Computed values

Formula & Symmetry & Functional & Density [g/cm³] & Energy above competing phases [meV/atom] & Cohesive energy [eV/atom] & States at Fermi level [per eV per atom] \\
\hline
Sr$_{2}$LaSc$_{4}$Sb$_{4}$S$_{3}$ & I4/mmm & r²SCAN & 4.91 & 62 & 4.70 & 0.16 \\